| Compound | Symmetry | Theory | Remark | Result |
|---|---|---|---|---|
| cubic MgPd2In | Fm-3m | r²SCAN | - | mean Bader charge (Mg) 1.61 e; mean Bader charge (Pd) -1.02 e; mean Bader charge (In) 0.43 e |
| tetragonal Y2TiSi2 | P4/mbm | r²SCAN | metallic, and in good metals electrons carry most of the heat | bulk over shear modulus 1.36; longitudinal sound speed 6.44 km/s; transverse sound speed 3.93 km/s; mean sound speed 4.34 km/s; Debye temperature 466 K; minimum lattice thermal conductivity 1.0 W/(m K) |
| hexagonal Ba3RhN3 | P63/m | r²SCAN | - | nearest neighbours (Rh–N) 1.87 Å; nearest neighbours (Ba–N) 2.83 Å |
| orthorhombic V12CuAl3 | Pmmm | r²SCAN | - | largest spin moment within a sphere 1.04 μB |
| Ca3Ni3Zn8 | Immm | r²SCAN | - | reflectance (450 nm) 61 %; reflectance (550 nm) 65 %; reflectance (633 nm) 67 %; reflectance (650 nm) 67 % |
| YMnRuC2 | I-4m2 | r²SCAN | - | unscreened plasma energy of free electrons 3.92 eV; least unscreened plasma energy over polarisations 2.97 eV; lowest plasmon 12.76 eV; sunlight absorbed by an opaque piece 48 %; daylight through a 10 nm film 25 %; width of hyperbolic range 0.00 eV |
| hexagonal Sr3RhIn3Sn2 | P-62m | r²SCAN | - | states at the Fermi level per eV per atom of its element (Sr 4d) 0.59; states at the Fermi level per eV per atom of its element (Rh 4d) 0.71; states at the Fermi level per eV per atom of its element (In 5s) 0.091; states at the Fermi level per eV per atom of its element (In 5p) 0.68; states at the Fermi level per eV per atom of its element (Sn 5s) 0.022; states at the Fermi level per eV per atom of its element (Sn 5p) 0.54 |
| monoclinic Rh2SbAs | P21/m | HSE06 | - | theoretical band gap 0.00 eV |